Calculated properties

r²SCAN run on ordered Ba₀.₃₇₅Sr₀.₅Ca₀.₁₂₅ in Immm finished: zz component of the Ca electric-field-gradient tensor in its principal axis system = -0.16 ×10²¹ V/m², asymmetry parameter of the electric field gradient at Ca = 0.17, absolute value of eQV_zz/h at the calcium nucleus = 0.157 MHz, maximum calcium nuclear quadrupole resonance (NQR) frequency = 0.033 MHz
r²SCAN run on BaPd₃As₂ in C2/m finished: zz component of the Ba electric-field-gradient tensor in its principal axis system = -5.59 ×10²¹ V/m², asymmetry parameter of the electric field gradient at Ba = 0.17, absolute value of eQV_zz/h at the barium nucleus = 31.9 MHz, maximum barium nuclear quadrupole resonance (NQR) frequency = 16.0 MHz
r²SCAN run on CsAlBP₂O₈(OH) in P2₁/c finished: zz component of the Cs electric-field-gradient tensor in its principal axis system = 6.27 ×10²¹ V/m², asymmetry parameter of the electric field gradient at Cs = 0.62, absolute value of eQV_zz/h at the cesium nucleus = 0.520 MHz, maximum cesium nuclear quadrupole resonance (NQR) frequency = 0.107 MHz, zz component of the Al electric-field-gradient tensor in its principal axis system = 0.66 ×10²¹ V/m², asymmetry parameter of the electric field gradient at Al = 0.72
r²SCAN run on AgBe₄SbO₇ in P6₃mc finished: zz component of the Ag electric-field-gradient tensor in its principal axis system = 0.058 ×10²¹ V/m², asymmetry parameter of the electric field gradient at Ag = 0.00, zz component of the Sb electric-field-gradient tensor in its principal axis system = -0.24 ×10²¹ V/m², asymmetry parameter of the electric field gradient at Sb = 0.00, absolute value of eQV_zz/h at the antimony nucleus = 3.15 MHz, maximum antimony nuclear quadrupole resonance (NQR) frequency = 0.945 MHz
r²SCAN run on LaRhPdSb₂ in P4/nmm finished: zz component of the Pd electric-field-gradient tensor in its principal axis system = -1.68 ×10²¹ V/m², asymmetry parameter of the electric field gradient at Pd = 0.00, absolute value of eQV_zz/h at the palladium nucleus = 26.8 MHz, maximum palladium nuclear quadrupole resonance (NQR) frequency = 8.03 MHz
r²SCAN run on Sc₃Mg₃Co in Fd3̄m finished: zz component of the Sc electric-field-gradient tensor in its principal axis system = -3.38 ×10²¹ V/m², asymmetry parameter of the electric field gradient at Sc = 0.25, absolute value of eQV_zz/h at the scandium nucleus = 18.0 MHz, maximum scandium nuclear quadrupole resonance (NQR) frequency = 3.83 MHz, zz component of the Co electric-field-gradient tensor in its principal axis system = -0.16 ×10²¹ V/m², asymmetry parameter of the electric field gradient at Co = 0.00
r²SCAN+rVV10 run on AgCu2AsTe4 in I-42m finished: zz component of the As electric-field-gradient tensor in its principal axis system = 1.29 ×10²¹ V/m², asymmetry parameter of the electric field gradient at As = 0.00, absolute value of eQV_zz/h at the arsenic nucleus = 9.73 MHz, maximum arsenic nuclear quadrupole resonance (NQR) frequency = 4.86 MHz, zz component of the Te electric-field-gradient tensor in its principal axis system = 62.4 ×10²¹ V/m², asymmetry parameter of the electric field gradient at Te = 0.00
r²SCAN+U run on SrNi₂TeO₆ in R3 finished: zz component of the Sr electric-field-gradient tensor in its principal axis system = 9.51 ×10²¹ V/m², asymmetry parameter of the electric field gradient at Sr = 0.00, absolute value of eQV_zz/h at the strontium nucleus = 70.2 MHz, maximum strontium nuclear quadrupole resonance (NQR) frequency = 11.7 MHz, zz component of the Te electric-field-gradient tensor in its principal axis system = -0.38 ×10²¹ V/m², asymmetry parameter of the electric field gradient at Te = 0.10
r²SCAN run on LiAcNbN3 in C2/c finished: zz component of the Nb electric-field-gradient tensor in its principal axis system = 4.92 ×10²¹ V/m², asymmetry parameter of the electric field gradient at Nb = 0.54, absolute value of eQV_zz/h at the niobium nucleus = 38.1 MHz, maximum niobium nuclear quadrupole resonance (NQR) frequency = 6.20 MHz
r²SCAN run on Ta₃V₂Mo in Cmmm finished: zz component of the Mo electric-field-gradient tensor in its principal axis system = 1.56 ×10²¹ V/m², asymmetry parameter of the electric field gradient at Mo = 0.52, absolute value of eQV_zz/h at the molybdenum nucleus = 0.828 MHz, maximum molybdenum nuclear quadrupole resonance (NQR) frequency = 0.237 MHz
r²SCAN run on Pd₂AuBi₂ in P4/mbm finished: zz component of the Pd electric-field-gradient tensor in its principal axis system = 3.40 ×10²¹ V/m², asymmetry parameter of the electric field gradient at Pd = 0.02, absolute value of eQV_zz/h at the palladium nucleus = 54.2 MHz, maximum palladium nuclear quadrupole resonance (NQR) frequency = 16.3 MHz, zz component of the Bi electric-field-gradient tensor in its principal axis system = 26.6 ×10²¹ V/m², asymmetry parameter of the electric field gradient at Bi = 0.48
r²SCAN+rVV10 run on Hg₂Sb₃Cl in C2/c finished: zz component of the Cl electric-field-gradient tensor in its principal axis system = -4.66 ×10²¹ V/m², asymmetry parameter of the electric field gradient at Cl = 0.22, absolute value of eQV_zz/h at the chlorine nucleus = 9.20 MHz, maximum chlorine nuclear quadrupole resonance (NQR) frequency = 4.64 MHz
r²SCAN run on SrGeS₂ in Pm finished: zz component of the Sr electric-field-gradient tensor in its principal axis system = -2.99 ×10²¹ V/m², asymmetry parameter of the electric field gradient at Sr = 0.89, absolute value of eQV_zz/h at the strontium nucleus = 22.0 MHz, maximum strontium nuclear quadrupole resonance (NQR) frequency = 3.43 MHz, zz component of the Ge electric-field-gradient tensor in its principal axis system = -15.9 ×10²¹ V/m², asymmetry parameter of the electric field gradient at Ge = 0.09
r²SCAN run on TlCuZrS₃ in Cmcm finished: zz component of the Zr electric-field-gradient tensor in its principal axis system = 2.62 ×10²¹ V/m², asymmetry parameter of the electric field gradient at Zr = 0.17, absolute value of eQV_zz/h at the zirconium nucleus = 11.2 MHz, maximum zirconium nuclear quadrupole resonance (NQR) frequency = 3.33 MHz
r²SCAN+rVV10 run on CsTlCaCl₆ in P312 finished: zz component of the Cs electric-field-gradient tensor in its principal axis system = -4.30 ×10²¹ V/m², asymmetry parameter of the electric field gradient at Cs = 0.00, absolute value of eQV_zz/h at the cesium nucleus = 0.356 MHz, maximum cesium nuclear quadrupole resonance (NQR) frequency = 0.076 MHz, zz component of the Tl electric-field-gradient tensor in its principal axis system = -1.29 ×10²¹ V/m², asymmetry parameter of the electric field gradient at Tl = 0.00
r²SCAN+rVV10 run on Ca₂GeTe₄ in Pnma finished: zz component of the Ge electric-field-gradient tensor in its principal axis system = 0.64 ×10²¹ V/m², asymmetry parameter of the electric field gradient at Ge = 0.70, absolute value of eQV_zz/h at the germanium nucleus = 3.02 MHz, maximum germanium nuclear quadrupole resonance (NQR) frequency = 0.483 MHz